Computed values

| compound | space group | system | functional | remark | result |
|---|---|---|---|---|---|
| perovskite SrTiO3 with 4 Sr replaced by Ba in a supercell of 8 formula units | - | one quasi-random cell, (110) film at +2% biaxial strain, space group Cc, pseudocubic axes a ≤ b | DFT-PBEsol | not checked against measurements; for one orientation of the dopants | lattice constant a 3.960 angstrom; unit-cell dimension b 3.960 angstrom; unit-cell dimension c 4.020 angstrom; volume per formula unit 62.99 Å^3; average bond angle at anions shared by neighboring octahedra 171.4 degrees; largest deviation of α, β or γ from 90° 1.8 degrees |
| the aqueous half-reaction [VO(OH)2(H2O)2] + H2O + H⁺ + e⁻ ⇌ [V(OH)3(H2O)3] | - | - | LC-ωPBE-D3(BJ)/SMD//B3LYP-D4 with no outer waters | the same calculation in ωB97M-V/SMD missed its lab check; the method's mean absolute error on like measurements is 0.44 V | standard-state reduction potential referenced to SHE 0.18 V |
| antiparallel SnSe2 bilayer undergoing an interlayer translation from the AbC AcB to the AbC BaC registry | - | registry given bottom first, anions in caps | r²SCAN+rVV10 | not checked against measurements | shear domain-wall energy per unit length in the FK model 0.749 eV/nm; tensile DW energy (FK model) 1.218 eV/nm; FK-model width of a tensile domain boundary 5.86 nm |
| gaseous AlH(CH3)I | - | - | ωB97X-D3(BJ) | - | electric dipole moment 1.85 D |
| Al7GaN8 | Cm | Cd incorporated on the Al sublattice (Cd_Al), chemically ordered alloy, 2a site, 4 N neighbors, mean bond length 1.90 Å | DFT-HSE06 | - | nearest-neighbor Cd-N distance (charge state +1) 2.09 angstrom; Δr(Cd) from the lattice site, q = +1 0.08 angstrom; nearest-neighbor Cd-N distance (charge state 0) 2.12 angstrom; Δr(Cd) from the lattice site, q = 0 0.06 angstrom; nearest-neighbor Cd-N distance (charge state -1) 2.16 angstrom; Δr(Cd) from the lattice site, q = -1 0.03 angstrom |
| formation of TaNI2* and HI* from TaNI3* and H* on the nitrogen-terminated (10-11) facet of ε-TaN | - | - | rev-vdW-DF2 | the barrier may be too low, as DFT didn't follow the whole path; the saddle is mainly another motion than the bond's breaking | Ta–I distance in the transition state, breaking bond 4.58 angstrom; d(I–H) at the transition state for the incipient bond 1.66 angstrom; imaginary frequency of the transition state (magnitude, rigid slab) 261 1/cm; q_Bader(ads) at the TS -0.70 e; zero-point energy correction to the forward activation energy -0.06 eV |
| adsorbed Mo(PF3)6 on Si-terminated Mo3Si(110) | - | - | optB88-vdW//rev-vdW-DF2 | the same calculation in rev-vdW-DF2 missed its lab check | adsorption energy (negative values indicate binding) -0.70 eV; formation energy referenced to solid Mo and gas-phase HF, PH3 and H2 -13.10 eV |
| native copper oxide modeled as Cu2O(100) with 5.6 bridging OH nm⁻² | - | WF6 adsorbed, surface cell area 1.43 nm², p = 10 Pa | transition-state theory on r²SCAN+rVV10 | not checked against measurements | log10 θeq of the intact molecule at 250 °C, neglecting reactions -5.9 |